Computed values

polar o-HfO₂ with 6.25% of the cations replaced by Ti, (001)-oriented film at -1% epitaxial strain, biaxial, one Hf₃₀Ti₂O₆₄ special quasirandom structure, uniform switching through the t-phase by r2SCAN+rVV10 -> mean anion displacement between the two polarization states, relative to the cations 0.588 Å, average effective charge carried by an anion during switching -1.99 e
isolated K⁰–Xe⁰ atom pair, interaction energy as a fraction of the bare internuclear repulsion, lowest state identified by scalar-relativistic r2SCAN (remark: not checked against measurements) -> screening function at an interatomic distance of 0.6 Å 0.0420, screening function at an interatomic distance of 0.7 Å 0.0297, screening function at an interatomic distance of 0.8 Å 0.0221, screening function at an interatomic distance of 0.9 Å 0.0169, screening function at an interatomic distance of 1 Å 0.0132, screening function at an interatomic distance of 1.1 Å 0.0102
the gas-phase dissociative electron attachment e⁻ + SnMe3Et → SnMe3 + C2H5⁻ by PBE0-D3(BJ)//ωB97X-D3(BJ) (remark: not checked against measurements) -> thermodynamic threshold energy at 0 K 3.06 eV
amorphous In-Ga-O with In:Ga = 1:5, O atom (bonded to 3 Ga at 1.85 to 1.98 Å) (the higher in coupling of 2 such), non-defective cell, melt-quench realization 1 by DFT (r2SCAN) (remark: such values missed their lab check; a learned potential made the glass) -> NQCC C_Q for ¹⁷O 5.86 MHz, EFG asymmetry parameter η 0.55
ML GeSe (structure type: SnS), at +2% strain along the armchair axis with the other axis held, uniform polarization reversal at fixed lattice, s is the path length over all atoms by r2SCAN+rVV10 (remark: not checked against measurements) -> ferroelectric displacement of the metal ions along armchair at s = 0.21 Å 0.53 Å, ferroelectric displacement of the metal ions along armchair at s = 0.43 Å 0.38 Å, ferroelectric displacement of the metal ions along armchair at s = 0.65 Å 0.23 Å, ferroelectric displacement of the metal ions along armchair at s = 0.98 Å 0.04 Å, ferroelectric displacement of the metal ions along armchair at s = 1.28 Å 0.00 Å
(0001) GaN capped with Al₂O₃, O atom (bonded to 3 Al at 1.70 to 1.88 Å; 5.0 Å from the defect's centre; 5.1 Å into the amorphous Al2O3 from the interface at the Ga face (0001) of GaN) at an O vacancy (charge 0; 3.6 Å into the amorphous Al2O3 from the interface at the Ga face (0001) of GaN) in a stack by PBEsol ΔSCF on HSE06 geometries (remark: atoms' shifts narrowly missed their lab check; one small model of the interface; the glass has partly ordered) -> O 1s core-level shift with respect to the mean binding energy in the interior of a-Al₂O₃ without the defect -0.75 eV, initial-state (IS) core-level shift ΔEIS of O 1s, with the mean binding energy inside the defect-free amorphous Al₂O₃ taken as zero -0.79 eV, ΔBE(O 1s), final-state component, w.r.t. avg. BE inside defect-free a-Al₂O₃ 0.04 eV
fragmentation of surface-bound Al(N(CH₃)₂)2Br into the adsorbates Al(N(CH₃)₂)Br and N(CH₃)₂ on γ-TiAl(110) terminated by aluminum by harmonic transition-state theory on RPBE//rev-vdW-DF2 -> log10(k1/s⁻¹), forward step, T = 200 °C 5.2, log10(k1/s⁻¹), forward step, T = 300 °C 6.7, log10(k1/s⁻¹), forward step, T = 400 °C 7.7, log10 kb (s⁻¹ per site, unit coverages) at 300 °C 5.5, log10 of the reaction probability per gas-surface collision at 300 °C -1.6
bare (110) face of tungsten, reaction Mo(PhEt)2 → C16H19Mo* + H* (by C-H scission; Mo(PhEt)2 = bis(ethylbenzene)molybdenum) at a full inhibitor layer of ethanol (bound by EtOH → C2H5O* + ½ H2; 6.7 per nm²), at a gas pressure of 10 Pa, in a 1.48 nm² simulation cell by transition-state theory on r2SCAN+rVV10 (remark: not checked against measurements; an unconfirmed saddle; with estimated vibrations) -> Arrhenius activation energy of the surface reaction starting from the adsorbed state at 250 °C 2.05 eV, log10 A (s⁻¹), reaction from the adsorbed state, 250 °C 11.6, common logarithm of the forward reaction rate coefficient (per second, from the adsorbed state) at 250 °C -8.1, decadic logarithm of the reverse reaction rate constant, k in s⁻¹, at 250 °C 3.2, log10 of the probability of reaction per gas-surface collision at 250 °C -20.7